Calculated properties

DFT-r2SCAN gives Cd substituting for Mg (next to 12 Co, 3 Mg and 1 Nb) in Mg3NbCo8 (P3m1) (1 in 9) a unit-cell parameter a of 4.811 Å, a lattice parameter c of 7.838 Å, a ⟨d<sub>NN</sub>⟩ (dopant site, 16-fold coordination) of 2.859 Å and a change in average atomic volume of 0.318 %.
DFT-HSE06 gives rhombohedral LaPt<sub>4</sub>Zn<sub>2</sub>Al (R-3m) a calculated E<sub>g</sub> of 0.00 eV.